Computed values

* clean Si(001)-2×1, gain peak (mostly the symmetric B-H stretch of BH2 bonded to two Ge) in the infrared difference spectrum (after less before, reacting groups only, field normal to the surface, 20 cm-1 line width) of the step BH3(g) → BH2* + H* (at the two atoms of one dimer (bare Ge and bare Ge)), 2.4 nm² cell: r2SCAN+rVV10 (remark: not checked against measurements; the product may have lower forms) per-cell gain in infrared absorption intensity, given as that of one equally tall line 17 km/mol
* 4H-SiC, complex formed by Sc on the Si site and interstitial F (Sc_Si–F_i), 4H polytype, charge +1, spin 1/2, on the quasi-cubic site of Si, about Cs symmetry, nucleus: Sc with 1 F at 1.88 Å, 4 C at 2.06 to 2.20 Å and 3 Si at 2.60 Å, part of the defect, 2.17 Å from the atom with the most spin: PBEsol on HSE06 geometries (remark: transition-metal guests' couplings missed their lab check) isotropic component of the ⁴⁵Sc hyperfine interaction -8.28 MHz, ⁴⁵Sc dipolar hyperfine coupling constant T (A∥ = a_iso + 2T) 24.9 MHz
* cubic Y2O3, complex formed by Si on the Y site and a vacant Y site (Si_Y–Vac_Y), charge state -1, total spin 1/2, Y sites with CN = 6 (avg. Y–O 2.28 Å) and CN = 6 (avg. 2.28 Å), point group ≈ C1: DFT-HSE06 (remark: this charge is never the stable one) total oxygen spin population 1.02 electrons, total silicon spin population 0.00 electrons, total yttrium spin population -0.02 electrons
* I2/RhSi(011) (MnP-type, b < a < c setting, Si-terminated) with 8.8 Cl/nm² preadsorbed, cell cross-section 1.58 nm^2: r2SCAN+rVV10//rev-vdW-DF2 (remark: the same calculation in rev-vdW-DF2 missed its lab check on clean surfaces) adsorption energy E_ads (negative = bound) -0.71 eV
* WC in P-6m2, hexagonal, vacancy-mediated migration of Ti, replacing tungsten, with a tungsten-site vacancy as its partner: DFT-r2SCAN Bader charge of Ti in the lowest-energy configuration 1.69 e, magnetic moment of Ti in the lowest-energy state 0 Bohr magnetons, ΔV_rel (ground state) -2.0 Å³, minimum Ti-C distance in the ground state 2.18 Å, minimum Ti-W distance in the ground state 2.81 Å
* AlN, complex formed by Mg on the Al site and Ti on the Al site (Mg_Al–Ti_Al), charge +1, spin 1/2, about Cs symmetry, nucleus: Mg with 4 N at 1.98 to 2.21 Å, part of the defect, 2.21 Å from the atom with the most spin: DFT-HSE06 ²⁵Mg quadrupolar coupling constant CQ 19.7 MHz, quadrupolar asymmetry parameter ηQ 0.38, Voronoi spin population of the atom 0.027 electrons, s contribution to the site's PAW-sphere spin magnetisation -0.003 electrons, p-projected spin magnetization within the atom's PAW sphere 0.008 electrons, d contribution to the site's PAW-sphere spin magnetisation 0.005 electrons
* gaseous CF2ICF2I, name: tetrafluoro-1,2-diiodoethane: binary-encounter-Bethe (BEB) theory on G0W0 levels//ωB97X-D3(BJ) (remark: this method missed its lab check) maximum total EI cross section 17.2 Å²
* rearranged form of amorphous Al2O3 with F, one impact of a neutral 35 eV Ar atom, incident along the normal, on a line that passes 1.32 Å from F 0.7 Å above the top and 1.45 Å from Al 0.5 Å below the top, slab at 0 K, depths below the host's highest atom, negative above it: r2SCAN molecular dynamics (remark: one trajectory, not a mean; a learned potential made the glass) projectile dNN (t = 32 fs) 1.68 Å, projectile dNN (t = 34.8 fs) 1.75 Å, projectile dNN (t = 58.1 fs) 2.13 Å, projectile dNN (t = 90.7 fs) 2.06 Å, projectile dNN (t = 131.7 fs) 2.89 Å, projectile dNN (t = 165.2 fs) 3.46 Å
* step CH3CH(CH3)OH* → CH3C(CH3)OH* + H* on DMBD-precovered Ru(0001) (1.3 DMBD/nm²), 1.59 nm² cell, dmbd: 2,3-dimethylbutadiene: r2SCAN+rVV10//rev-vdW-DF2 (remark: the same calculation in rev-vdW-DF2 missed its lab check on clean surfaces' barriers; the clean surface's cell may differ in width) difference in gas-referenced transition-state energy between the covered and clean surfaces (covered − clean) 0.14 eV
* β-Ga2O3 (C2/m) with Ti on 1.67% of the Ga sites (6.3×10²⁰ cm⁻³), periodic array of neutral dopants, site beside 6 O, at the undoped r2SCAN lattice, no spin-orbit coupling: LAK on r2SCAN geometries (remark: not checked against measurements; dopant states pin the Fermi level, so the carrier count is an estimate) shift of the valence band maximum on doping, referenced to the host atomic cores -0.009 eV, valence-band-edge spectral weight after doping 100 %, Ti share of the VB edge 0.0 %, energy of the minority-spin valence band edge relative to the majority-spin edge -0.001 eV, change in CBM energy due to doping, with the host atom cores as reference 0.047 eV, conduction-band-edge spectral weight after doping 95 %
* a Si vacancy near the interface of SiO2 on 4H-SiC(1-100), 2.8 Å into the 4H-SiC from interface 1, at a site bonded to 4 C: DFT-HSE06 (remark: one site in one model; the defect moves or rebonds away from this site; this method missed its lab check) isotropic C-13 hyperfine parameter of the atom with the largest spin population, charge 0 62.2 MHz
* Si/Ti-terminated Ti5Si3(0001) with one Si atom 5.1 Å below the surface replaced by Sb: RPBE on rescaled rev-vdW-DF2 geometries (remark: the same calculation in rev-vdW-DF2 missed its lab check on pure metals) substitution energy of Sb for Si (Sb referenced to gas-phase SbH3 minus 3/2 H2, Si to solid Si) 0.06 eV
* MgO in Fm-3m, F on O's site next to N on O's site, charge +1, spin 1/2, about C2 symmetry, nucleus: Mg with 4 O at 2.02 to 2.10 Å, 1 N at 2.10 Å and 1 F at 2.25 Å, 2.1 Å from the atom with the most spin, mean of 2 alike: PBEsol on HSE06 geometries (remark: the sign means little, as η is near 1) ²⁵Mg quadrupolar coupling constant CQ 8.21 MHz
* bixbyite In2O3 in Ia-3, Ir on In's site, charge +2, spin 1, on the In site with 6 O at a mean 2.18 Å, about Ci symmetry, nucleus: O with 1 Ir at 2.02 Å and 3 In at 2.22 to 2.28 Å, 2.02 Å from the atom with the most spin, mean of 2 alike: DFT-HSE06 smallest-magnitude principal value of the ¹⁷O hyperfine tensor 1.15 MHz, intermediate-magnitude principal value of the ¹⁷O hyperfine tensor 2.92 MHz, largest-magnitude principal value of the ¹⁷O hyperfine tensor -4.81 MHz, A_iso^core(¹⁷O) 0.55 MHz
* α-cristobalite SiO2(101) slab terminated by 2.4 Me3SiO and 2.4 OH groups per nm² of surface, F atom (in a molecule with no bond to the surface; bonded to Cl; accepting an H bond from O; one of 2 alike) of intact adsorbed ClF3, surface coverage 0.61 nm⁻²: r2SCAN+rVV10 (remark: one of several forms of this termination; at best metastable, as a reacted form is lower) r(F-Cl) 1.78 Å, H-to-acceptor distance in the hydrogen bond received from oxygen 1.78 Å, height h above the top non-H atom of the adsorbate-free slab -1.9 Å
* bare Al(111) substrate, ordered monolayer of the thiol C6H6S (R-SH → RS* + ½ H2, R = phenyl), surface density 4.15 molecules per nm², 2 in each cell: rev-vdW-DF2 (remark: this kind of calculation missed its lab check; such tilts were far too large) average chain tilt angle with respect to the surface normal 35 deg
* MoBr4 adsorbed on Si-terminated tetragonal MoSi2(112) precovered with 6.5 Br per nm², 1.24 nm² cell: r2SCAN+rVV10//rev-vdW-DF2 (remark: the same calculation in rev-vdW-DF2 missed its lab check on clean surfaces; the surface itself rearranges; it may split as it lands; the layer has a lower arrangement that the search missed; it binds differently on the clean surface) adsorption energy relative to that on the clean surface (positive = destabilized) 2.48 eV
* monoclinic ZrO2, Pt on the Zr site (Pt_Zr), charge -3, spin 1/2, about C1 symmetry, nucleus: O with 1 Pt at 2.03 Å and 3 Zr at 2.07 to 2.23 Å, 2.03 Å from the atom with the most spin: PBEsol on HSE06 geometries (remark: this charge is never the stable one) ¹⁷O Fermi contact term -8.78 MHz, electron–nuclear dipolar coupling constant T for ¹⁷O (A∥ = A_iso + 2T) -2.64 MHz, ¹⁷O quadrupole coupling constant -3.22 MHz, Voronoi spin population of the atom 0.021 electrons
* an O vacancy in amorphous In-Sn-Zn oxide (In:Sn:Zn = 3:1:2), mean over sites: HISS (remark: a learned potential made the glass; not checked against measurements; some of its traps are shallow in r2SCAN, and may ionise in a larger cell; leaves out sites that trap nothing; at some sites another trap is over 1 eV lower) (+2/0) charge transition level below the CBM -0.22 eV, thermodynamic transition level ε(+2/0) measured downwards from the CBM, after any downhill hop in each charge state -0.30 eV, ε(+2/0) referenced downward from E_CBM, both charge states constrained to one site 0.10 eV
* NbC in Fm-3m, cubic, vacancy-mediated migration of Be, replacing carbon, with a carbon-site vacancy as its partner: optB86b-vdW on r2SCAN geometries (remark: not checked against measurements; sensitive to the numerical settings; activation energies built on it missed their lab check) barrier to long-range 3D migration 2.36 eV, maximum saddle-point energy of the dopant-moving jumps, with the lowest dopant–vacancy pair as zero 2.18 eV
* non-crystalline InGaZnO4 formed by cooling at 3 kelvin per picosecond, In atom (with a share of the trapped electrons; neighbours O at 2.27, 2.31 and 2.37 Å; nearest metal Zn at 3.00 Å; 2.82 Å from the defect) at interstitial H (charge -1; as a hydroxyl; nearest metals Ga at 2.3 Å, Zn at 2.4 Å, Zn at 2.5 Å, Zn at 2.6 Å and In at 2.6 Å): DFT-r2SCAN (remark: a learned potential made the glass; it may ionize in a larger cell; metals trap two of the electrons, and in HSE06 such forms are almost never as stable as charge +1) change in atomic-sphere s occupancy Δns (same atom, with the defect minus without) 0.32
* O-site F in amorphous In-Zn mixed oxide ([In]:[Zn] = 2:1): DD-PBE0 (remark: a learned potential made the glass; not checked against measurements; the sites that gave a value needn't be typical; some of the neutral vacancies are shallow in r2SCAN, and may ionise in a larger cell) standard deviation over sites of the Fermi level, counted upwards from the conduction band minimum, at which the ion takes two electrons and parts into a neutral O vacancy and a distant ion (charge +1) 0.27 eV
* (CH3)2NNH2* → N(CH3)2* + NH2* on Mo(110) precovered with 10.7 F atoms/nm², cell cross-section 1.12 nm^2: harmonic transition-state theory on r2SCAN+rVV10//rev-vdW-DF2 (remark: the same calculation in rev-vdW-DF2 missed its lab check on clean surfaces' barriers; the layer has a lower arrangement that the search missed; the layer rearranges into a higher form than its reference, and a lower one may exist; any barrier to entering the layer is left out; may be too fast, as any rise to the separated fragments isn't counted) common logarithm of the reaction probability per surface collision from the gas phase at 300 °C, layer blocking not included 0.0
* GaN, Sr on the Ga site (Sr_Ga), charge 0, spin 1/2, about Cs symmetry, nucleus: Ga with 4 N at 1.93 to 1.95 Å, 4.61 Å from the atom with the most spin, mean of 2 alike: DFT-HSE06 ⁶⁹Ga quadrupole coupling constant -5.07 MHz, quadrupolar asymmetry parameter ηQ 0.67, Voronoi spin population of the atom 0.004 electrons, p-projected spin magnetization within the atom's PAW sphere 0.004 electrons, d contribution to the site's PAW-sphere spin magnetisation 0.001 electrons
* OH⁻-induced splitting of the Sn–N bond in the oxidized tin nitride surface model Sn(OH)3-NHSn(OH)3 under aqueous conditions, explicit solvation by 3 extra waters, 1 molar etchant, hydrolytic mechanism: r2SCAN-D4/SMD//B3LYP-D4 (remark: this method missed its lab check; the metal has fewer neighbors than in many solids, so may react far more easily than its film; the metal may hold too few waters; ωB97M-V's barriers on metals are below measured ones; forms with a further bridge, which can be much lower, were left out) largest free energy barrier at 25 °C measured from the reactants or any preceding minimum 64.8 kJ mol⁻¹, log₁₀(k_TST/s⁻¹) per bond (25 °C, [etchant] = 1 M) 1.4
* amorphous InGaO_x (In/Ga = 3/1), O atom (bonded to 1 In and 2 Ga; 2.90 Å from the defect) at an O vacancy holding one H (charge +1; as H on metal; the missing O was bonded to 2 In and 2 Ga; nearest metals Ga at 1.9 Å, In at 2.3 Å, Ga at 2.4 Å, In at 2.5 Å and Ga at 3.4 Å): DFT-r2SCAN (remark: not checked against measurements; a learned potential made the glass; the structure isn't a minimum in HSE06; includes a lasting rearrangement of the glass; without the cell's charged background, about 0.2 eV higher per unit of positive charge; with the core hole its sign may differ) O 1s binding energy shift in the initial-state approximation, relative to the O mean in the pristine film 0.00 eV, initial-state contribution to the O 1s binding energy shift, referenced to the same atom with no defect present -0.09 eV
* amorphous In-Zn oxide (In:Zn = 1:2), O atom (bonded to 3 In; 2.44 Å from the defect) at interstitial H (charge -1; as a hydroxyl; nearest metals Zn at 2.3 Å, Zn at 2.4 Å, In at 2.8 Å, Zn at 3.0 Å and In at 3.0 Å): LAK on r2SCAN geometries (remark: such values missed their lab check; a learned potential made the glass; it may ionize in a larger cell; metals trap two of the electrons, and in HSE06 such forms are almost never as stable as charge +1) oxygen-17 quadrupolar coupling C_Q 5.44 MHz
* amorphous indium gallium zinc oxide with an atomic ratio of In:Ga:Zn = 1:3:6, O atom (bonded to 1 In, 1 Ga and 1 Zn; 2.93 Å from the defect) at an O vacancy holding one H (charge +1; as H on metal; the missing O was bonded to 2 Ga and 1 Zn; nearest metals Ga at 1.8 Å, Ga at 1.8 Å, Zn at 2.6 Å, Zn at 3.2 Å and Ga at 3.4 Å): DFT-r2SCAN (remark: not checked against measurements; a learned potential made the glass; without the cell's charged background, about 0.2 eV higher per unit of positive charge; with the core hole its sign may differ) O 1s binding energy shift in the initial-state approximation, relative to the O mean in the pristine film -0.10 eV, initial-state contribution to the O 1s binding energy shift, referenced to the same atom with no defect present 0.10 eV
* amorphous In-Ga-Zn oxide (In:Ga:Zn = 1:4:1), O atom (bonded to 2 In and 1 Ga; to 2 In, 1 Ga and 1 Zn without the defect; 2.88 Å from the defect) at interstitial H (charge -1; as a hydroxyl; nearest metals Ga at 2.5 Å, Ga at 2.5 Å, Ga at 2.7 Å, Ga at 2.9 Å and Zn at 2.9 Å): DFT-r2SCAN (remark: not checked against measurements; a learned potential made the glass; metals trap two of the electrons, and in HSE06 such forms are almost never as stable as charge +1; includes a lasting rearrangement of the glass; without the cell's charged background, about 0.2 eV higher per unit of positive charge; with the core hole its sign may differ) O 1s binding energy shift in the initial-state approximation, relative to the O mean in the pristine film -0.85 eV, initial-state contribution to the O 1s binding energy shift, referenced to the same atom with no defect present -0.68 eV
* rock salt GaN with Ca on 4.17% of the cation sites and Ge on 4.17% of the cation sites, stress-free, one quasi-random Ga44Ca2Ge2N48 cell: r2SCAN+rVV10 volume per cation site 19.04 Å³
* Ga-O scission by HO2⁻(aq) (no O-O scission in the anion, Ga2O3 modeled as the cluster Ga(OH)2(H2O)-OGa(OH)2(H2O)), with 3 extra explicit water molecules and 1 M etchant, route where the new group first attaches to the metal: ωB97M-V/SMD//B3LYP-D4 (remark: this method missed its lab check; includes the metal's uptake of water; the metal may hold too few waters; forms with a further bridge, which can be much lower, were left out) electronic energy of the first transition state (Ga–O bond formation with hydrogen transfer) with respect to the isolated reactants -102.2 kJ mol⁻¹, electronic energy, with respect to the isolated reactants, of the intermediate with the bond unbroken and a new group other than H2O bound to the metal centre -136.9 kJ mol⁻¹, ΔE(TS2, Ga–O cleavage) relative to separated reactants -97.9 kJ mol⁻¹
* the transition state of the gas-phase protolysis SiH2Cl2 + CH3SH → SiHCl2SCH3 + H2, singlet path: ωB97X-D3(BJ) d(H–H) of the forming bond 1.18 Å, Mayer bond-order index for the developing H-H bond 0.26